Simulation summary

* Co3Fe [P4/mmm, no. 123], -1% isotropic strain within the (100) plane: PET-OMat-S (machine-learned potential) V/N 11 Å³/atom
* CsCdBr3 [P63/mmc], +5.4% shear strain between [11-20] and [1-100]: DFT (PBEsol) nearest-neighbor distance averaged over all atoms 2.955 Å, d_min(Br–first shell) 2.754 Å, maximum distance from Br to its first-shell neighbors 2.784 Å
* ordered W0.5Mo0.5O3 [P4cc, no. 103], +1.5% [001] uniaxial strain, lateral dimensions fixed: DFT (PBEsol) theoretical minimum direct band gap 0.771 eV
* BInSb2 [R3m, no. 160]: DFT (PBE) D_calc 5.728 g cm⁻³, nearest-neighbor distance averaged over all atoms 2.452 Å, lattice parameter a 4.150 Å, unit-cell parameter c 21.52 Å, average distance from the B site to its 4 nearest neighbors 2.438 Å